With rev-vdW-DF2, we obtain for SnTe [Pnma] a D_calc of 6.36 g/cm^3 and a DOS at E_F of 0.01 per eV per atom. In the lab, SnTe (Fm-3m) shows a density of 6.15 g/cm³ (solid at the melting point).
With r²SCAN, we obtain for ScH₂I [Pcca] a calculated E_g (direct) of 1.46 eV.
Calculations on Ti₂SnO₅ [Cmcm] with HSE06 yield a formation enthalpy of -2.6 eV/atom.
Calculations on the neutral point defect V_{O} in CsNbTeO₆ [Ima2] with HSE06 yield a change in net spin moment caused by a single vacancy of 0.00 μ_B.
With r²SCAN, we obtain for YCu3Al2 [Cmmm] an average volume per atom of 16 Å³ per atom.
Calculations on Li7AlNb2O10 [P2/c] with r²SCAN yield a formation enthalpy of -2.7 eV/atom.
Calculations on PdCu₆Au₅ [P4/mmm] with r²SCAN yield a formation enthalpy of 0.0 eV/atom.
With r²SCAN, we obtain for Ti₂ZnO(150) surface [Cmcm] a r²SCAN adsorption energy of H of -0.84 eV, an E_ads of OH (r2SCAN) of -1.90 eV and a ΔE(H*) − ΔE(OH*) computed with r2SCAN of 1.07 eV.